{"compound": "Al4CuIr3", "space_group": "I4/mmm", "system": "ordering with I4/mmm symmetry, 50% of pairs unlike", "method": "PBEsol", "density of states within about 0.4 eV of the Fermi energy [states/eV per atom]": 0.255, "arithmetic mean of the Voigt and Reuss shear moduli [GPa]": 100.1, "E_Hill [GPa]": 259.7, "highest Γ-point phonon frequency of the simulation cell [cm⁻¹]": 428.2, "ΔE vs. P4/mmm order [meV atom⁻¹]": 1.012, "Poisson's ratio (Hill)": 0.298}
{"compound": "SnFe3Se2", "space_group": "P63/mmc", "system": "lattice parameters set to Fe3SnTe2 values", "method": "rVV10", "density of states within about 0.4 eV of the Fermi energy [states/eV per atom]": 0.851, "spin polarisation in the vicinity of the Fermi level [%]": -27.77, "maximum local spin moment [Bohr magnetons]": 2.732, "magnetocrystalline anisotropy energy (positive for an easy axis) [meV atom⁻¹]": -0.068, "MCA energy density (+ easy axis, − easy plane) [MJ/m³]": -0.500, "orbital magnetic moment μ_L of the most magnetic species [Bohr magnetons]": 0.074}
{"compound": "RhPdIn2", "space_group": "Fm-3m", "method": "PBEsol", "remark": "doubtful", "density of states within about 0.4 eV of the Fermi energy [states/eV per atom]": 0.547}
{"compound": "Zn2AuPd5Ca8", "space_group": "Fmm2", "system": "ordering with Fmm2 symmetry, 33% of pairs unlike", "method": "mBEEF", "density of states within about 0.4 eV of the Fermi energy [states/eV per atom]": 0.422}
{"compound": "Ni8AuInSn2", "space_group": "P3m1", "system": "at 8 GPa", "method": "PBEsol", "density of states within about 0.4 eV of the Fermi energy [states/eV per atom]": 0.807}
{"compound": "Ru6Cu2IrCo6", "space_group": "Cm", "system": "+1.6% uniaxial strain along [001]", "method": "r²SCAN", "remark": "not the ground state", "density of states within about 0.4 eV of the Fermi energy [states/eV per atom]": 0.994, "spin polarisation in the vicinity of the Fermi level [%]": -9.33, "maximum local spin moment [Bohr magnetons]": 2.063, "ΔE vs. the undeformed cell [meV atom⁻¹]": 3.425, "longitudinal stress in uniaxial tension (+) or compression (−) [GPa]": 5.400}
{"compound": "TaNb2Co8Al", "space_group": "R3m", "method": "LDA", "density of states within about 0.4 eV of the Fermi energy [states/eV per atom]": 1.327, "maximum local spin moment [Bohr magnetons]": 0.000}
{"compound": "Al2RhNiAg2", "space_group": "P4mm", "system": "at p = 5 GPa", "method": "r²SCAN", "density of states within about 0.4 eV of the Fermi energy [states/eV per atom]": 0.560}
{"compound": "ZrFeCoSi", "space_group": "P4222", "method": "r²SCAN", "density of states within about 0.4 eV of the Fermi energy [states/eV per atom]": 0.758}
{"compound": "NiPd2Ti5Si8", "space_group": "Pm", "system": "(001) in-plane biaxial strain of +2%", "method": "PBEsol", "density of states within about 0.4 eV of the Fermi energy [states/eV per atom]": 0.486, "ΔE vs. the undeformed cell [meV atom⁻¹]": 7.626, "⟨σ_∥⟩ (tension positive) [GPa]": 4.285}
{"compound": "Ag3AsO4", "space_group": "P-43n", "method": "PBEsol", "density of states within about 0.4 eV of the Fermi energy [states/eV per atom]": 0.318}
{"compound": "Co4NbTi2Ge4", "space_group": "Immm", "system": "+1.5% (010) biaxial strain, out-of-plane dimension fixed", "method": "BEEF-vdW", "density of states within about 0.4 eV of the Fermi energy [states/eV per atom]": 0.797}
{"compound": "Nb3MnSi2Sn2", "space_group": "P-6m2", "system": "on the lattice of Nb3TiSi2Sn2", "method": "PBEsol", "density of states within about 0.4 eV of the Fermi energy [states/eV per atom]": 0.536, "spin polarisation in the vicinity of the Fermi level [%]": -1.44, "maximum local spin moment [Bohr magnetons]": 2.140}
{"compound": "Sn2Ag2Ca3P4", "space_group": "P-3m1", "method": "LDA", "density of states within about 0.4 eV of the Fermi energy [states/eV per atom]": 0.141}
{"compound": "Ti2Pt3S4Se6", "space_group": "P3m1", "system": "at 8 GPa", "method": "HSE06+D3(BJ)", "density of states within about 0.4 eV of the Fermi energy [states/eV per atom]": 0.178}
{"compound": "ordered Pd5Se0.5S3.5", "space_group": "P1", "system": "+2% uniaxial strain parallel to [010]", "method": "optB88-vdW", "density of states within about 0.4 eV of the Fermi energy [states/eV per atom]": 0.451}
{"compound": "Sr2Mg2ZnHg3Si4", "space_group": "Cm", "method": "vdW-DF3-opt1", "density of states within about 0.4 eV of the Fermi energy [states/eV per atom]": 0.213}
{"compound": "Nb3Co4Ge4", "space_group": "Immm", "method": "BEEF-vdW", "density of states within about 0.4 eV of the Fermi energy [states/eV per atom]": 0.753}
{"compound": "CrS2", "space_group": "Pa-3", "method": "LDA", "density of states within about 0.4 eV of the Fermi energy [states/eV per atom]": 0.354, "spin polarisation in the vicinity of the Fermi level [%]": -76.24, "maximum local spin moment [Bohr magnetons]": 2.126}
{"compound": "TaMnSe5", "space_group": "P21/m", "method": "EV93", "remark": "not the ground state", "density of states within about 0.4 eV of the Fermi energy [states/eV per atom]": 0.301, "spin polarisation in the vicinity of the Fermi level [%]": 58.56, "maximum local spin moment [Bohr magnetons]": 3.592}
{"compound": "NiSe", "space_group": "Cmcm", "method": "SCAN", "density of states within about 0.4 eV of the Fermi energy [states/eV per atom]": 0.658}
{"compound": "VSn2PtTe8", "space_group": "P-3m1", "method": "rev-vdW-DF2", "density of states within about 0.4 eV of the Fermi energy [states/eV per atom]": 0.655, "spin polarisation in the vicinity of the Fermi level [%]": 30.52, "maximum local spin moment [Bohr magnetons]": 1.754}
{"compound": "Au3AgPd20", "space_group": "I4/mmm", "system": "+2.4% uniaxial strain parallel to [110]", "method": "r²SCAN", "density of states within about 0.4 eV of the Fermi energy [states/eV per atom]": 1.394, "ΔE vs. the undeformed cell [meV atom⁻¹]": 1.568, "longitudinal stress in uniaxial tension (+) or compression (−) [GPa]": 1.432}
{"compound": "Ga8N3As4Sb", "space_group": "P3m1", "method": "HSE06", "density of states within about 0.4 eV of the Fermi energy [states/eV per atom]": 0.062}